1. Cs3F9Li2Pb [P-3m1]: r2SCAN shifted to the HSE06 gap long-wavelength limit of the optical refractive index n∞ 1.52, high-frequency relative permittivity 2.30, refractive index at 589 nm 1.53, double refraction at long wavelengths 0.008, birefringence at 589 nm 0.009, Abbe's number 60
2. Cd2Cl8PuRb [P-1]: r2SCAN+rVV10 shifted to the HSE06 gap long-wavelength limit of the optical refractive index n∞ 1.69, high-frequency relative permittivity 2.85, refractive index at 589 nm 1.71, double refraction at long wavelengths 0.041, birefringence at 589 nm 0.043, Abbe's number 48
3. IO6Sr2Tl [R3]: r2SCAN shifted to the HSE06 gap long-wavelength limit of the optical refractive index n∞ 1.93, high-frequency relative permittivity 3.72, refractive index at 589 nm 1.99, double refraction at long wavelengths 0.025, birefringence at 589 nm 0.025, Abbe's number 20
4. C6H4CuN4O2 [P212121]: r2SCAN+rVV10 shifted to the HSE06 gap long-wavelength limit of the optical refractive index n∞ 1.83, high-frequency relative permittivity 3.35, refractive index at 589 nm 1.90, double refraction at long wavelengths 0.470, birefringence at 589 nm 0.529, Abbe's number 13
5. LiMn2O14P4 [P1]: r2SCAN+U shifted to the HSE06 gap long-wavelength limit of the optical refractive index n∞ 1.95, high-frequency relative permittivity 3.81, refractive index at 589 nm 1.99, double refraction at long wavelengths 0.215, birefringence at 589 nm 0.685, photon energy at which the direct absorption coefficient reaches 1 μm⁻¹ 1.68 eV
6. silicon(II) chloride [Pnma]: r2SCAN+rVV10 shifted to the HSE06 gap long-wavelength limit of the optical refractive index n∞ 1.86, high-frequency relative permittivity 3.45, refractive index at 589 nm 1.95, double refraction at long wavelengths 0.134, birefringence at 589 nm 0.298, Abbe's number 7.4
7. Cd3PCl3 [P-3m1]: r2SCAN+rVV10 shifted to the HSE06 gap long-wavelength limit of the optical refractive index n∞ 2.12, high-frequency relative permittivity 4.49, refractive index at 589 nm 2.21, double refraction at long wavelengths 0.069, birefringence at 589 nm 0.081, Abbe's number 15
8. F4O2PuRb2 [C2/m]: r2SCAN shifted to the HSE06 gap long-wavelength limit of the optical refractive index n∞ 1.60, high-frequency relative permittivity 2.55, refractive index at 589 nm 1.61, double refraction at long wavelengths 0.210, birefringence at 589 nm 0.219, Abbe's number 55
9. Ba4O12Ru3Ti [R-3m]: r2SCAN shifted to the HSE06 gap long-wavelength limit of the optical refractive index n∞ 2.96, high-frequency relative permittivity 8.79, refractive index at 589 nm 2.61, double refraction at long wavelengths 1.162, birefringence at 589 nm 1.157, photon energy at which the direct absorption coefficient reaches 1 μm⁻¹ 1.49 eV
10. K3ClF6 [P21/c]: r2SCAN shifted to the HSE06 gap long-wavelength limit of the optical refractive index n∞ 1.51, high-frequency relative permittivity 2.28, refractive index at 589 nm 1.53, double refraction at long wavelengths 0.218, birefringence at 589 nm 0.237, Abbe's number 34
11. AlBr7Zr [Pc]: r2SCAN+rVV10 shifted to the HSE06 gap long-wavelength limit of the optical refractive index n∞ 1.86, high-frequency relative permittivity 3.45, refractive index at 589 nm 1.92, double refraction at long wavelengths 0.053, birefringence at 589 nm 0.069, Abbe's number 19
12. C19H15N3O3 [P-1]: r2SCAN+rVV10 shifted to the HSE06 gap long-wavelength limit of the optical refractive index n∞ 1.83, high-frequency relative permittivity 3.34, refractive index at 589 nm 1.90, double refraction at long wavelengths 0.295, birefringence at 589 nm 0.347, Abbe's number 14
13. BaCl8Ge2Mn [P-1]: r2SCAN+U+rVV10 shifted to the HSE06 gap long-wavelength limit of the optical refractive index n∞ 1.92, high-frequency relative permittivity 3.69, refractive index at 589 nm 1.97, double refraction at long wavelengths 0.056, birefringence at 589 nm 0.068, Abbe's number 23
14. Cs2CuSb [Cmcm]: r2SCAN+rVV10 shifted to the HSE06 gap long-wavelength limit of the optical refractive index n∞ 2.55, high-frequency relative permittivity 6.51, refractive index at 589 nm 3.55, double refraction at long wavelengths 0.317, birefringence at 589 nm 1.169, photon energy at which the direct absorption coefficient reaches 1 μm⁻¹ 2.01 eV
15. RaSr3Cl8 [I4/mmm]: r2SCAN+rVV10 shifted to the HSE06 gap long-wavelength limit of the optical refractive index n∞ 1.70, high-frequency relative permittivity 2.89, refractive index at 589 nm 1.72, double refraction at long wavelengths 0.000, birefringence at 589 nm 0.000, Abbe's number 49
16. Tl2Sc2TeS6 [C2/m]: r2SCAN+rVV10 shifted to the HSE06 gap long-wavelength limit of the optical refractive index n∞ 3.03, high-frequency relative permittivity 9.15, refractive index at 589 nm 3.71, double refraction at long wavelengths 0.206, birefringence at 589 nm 0.652, photon energy at which the direct absorption coefficient reaches 1 μm⁻¹ 2.24 eV
17. arsenopyrite-type AsRuS: r2SCAN shifted to the HSE06 gap long-wavelength limit of the optical refractive index n∞ 3.93, high-frequency relative permittivity 15.4, refractive index at 589 nm 5.09, double refraction at long wavelengths 0.105, birefringence at 589 nm 0.649, photon energy at which the direct absorption coefficient reaches 1 μm⁻¹ 1.94 eV
18. AuCCs5O5 [Pmm2]: r2SCAN+rVV10 shifted to the HSE06 gap long-wavelength limit of the optical refractive index n∞ 1.72, high-frequency relative permittivity 2.96, refractive index at 589 nm 1.76, double refraction at long wavelengths 0.128, birefringence at 589 nm 0.162, photon energy at which the direct absorption coefficient reaches 1 μm⁻¹ 2.90 eV
19. CsIO6Sn [P312]: r2SCAN shifted to the HSE06 gap long-wavelength limit of the optical refractive index n∞ 1.71, high-frequency relative permittivity 2.93, refractive index at 589 nm 1.74, double refraction at long wavelengths 0.040, birefringence at 589 nm 0.043, Abbe's number 40
20. InO2Tl [R-3m]: r2SCAN shifted to the HSE06 gap long-wavelength limit of the optical refractive index n∞ 2.61, high-frequency relative permittivity 6.84, refractive index at 589 nm 3.00, double refraction at long wavelengths 0.023, birefringence at 589 nm 0.222, photon energy at which the direct absorption coefficient reaches 1 μm⁻¹ 2.09 eV
21. NaO2Se [P2/c]: r2SCAN+rVV10 shifted to the HSE06 gap long-wavelength limit of the optical refractive index n∞ 2.07, high-frequency relative permittivity 4.28, refractive index at 589 nm 2.32, double refraction at long wavelengths 0.640, birefringence at 589 nm 1.150, photon energy at which the direct absorption coefficient reaches 1 μm⁻¹ 2.69 eV
22. chromium(V) fluoride [P212121]: r2SCAN+U+rVV10 shifted to the HSE06 gap long-wavelength limit of the optical refractive index n∞ 1.74, high-frequency relative permittivity 3.02, refractive index at 589 nm 1.79, double refraction at long wavelengths 0.107, birefringence at 589 nm 0.117, Abbe's number 18
23. BBiO4Sr [C2/m]: r2SCAN shifted to the HSE06 gap long-wavelength limit of the optical refractive index n∞ 2.00, high-frequency relative permittivity 3.99, refractive index at 589 nm 2.05, double refraction at long wavelengths 0.089, birefringence at 589 nm 0.100, Abbe's number 26
24. BeF4InTl [P21/m]: r2SCAN shifted to the HSE06 gap long-wavelength limit of the optical refractive index n∞ 2.00, high-frequency relative permittivity 3.99, refractive index at 589 nm 2.20, double refraction at long wavelengths 0.346, birefringence at 589 nm 0.668, photon energy at which the direct absorption coefficient reaches 1 μm⁻¹ 2.84 eV